Simulation summary

According to DFT-PBEsol, the orthorhombic N3Sc2Zr(001) surface (Immm) (film 4.8 angstroms in thickness) has a surface energy of 2.95 J/m2.
According to DFT-r2SCAN, the (111) surface of Mg2Sc6O (Fm-3m) (10.4 Å film) has a surface energy of 1.27 J/m2.